Calculated properties

MgEu2Si2 (P4/mbm, #127); r2SCAN; ΔH_f -0.53 eV/atom
Hg4AgO4F (C2/c, #15); HSE06; computed bandgap energy 2.00 eV